DFT results

## Ge3As2Te6 [R-3m], (0001) surface
HSE06, as a correction to r2SCAN+rVV10 results
ionisation energy by HSE06: 4.43 eV
electron affinity by HSE06: 4.10 eV

## MnO2 [I4/m]
r2SCAN+U results
theoretical least direct gap: 1.99 eV
measured: MnO2 (β, P42/mnm): band gap = 0.26 eV

## K2HfO3 [P63/mcm], (11-20) surface
r²SCAN results
remark: perhaps lowered by a distortion
surface energy: 0.59 J/m²

## HgInAsSe [R3m]
HSE06 with spin-orbit coupling where it matters, at 300 K results
density-of-states mass of the holes in HSE06: 0.33 mₑ